Computed values

When a periodically ordered alloy containing 1 Zr_Mo per 16 Mo lattice sites in Mo (space group No. 229) (neutral Mo15Zr supercell, space group Pm-3m, uniaxial tension along [100], transverse stresses relaxed) is calculated with r2SCAN, the stored elastic energy at 1% elongation is 1.8 meV atom⁻¹, the stored elastic energy at 2.5% elongation is 11.1 meV atom⁻¹, the stored elastic energy at 5% elongation is 42.1 meV atom⁻¹, the stored elastic energy at 7.5% elongation is 89.6 meV atom⁻¹, the stored elastic energy at 10% elongation is 149.5 meV atom⁻¹ and the stored elastic energy at 11.2% elongation is 182.3 meV atom⁻¹. We ran r2SCAN on orthorhombic NiAl3 intermetallic (space group No. 62) (Fe3C-type structure (c < a < b), uniaxial tension along [100]) and found that its stored elastic energy at 15% elongation is 121.3 meV atom⁻¹.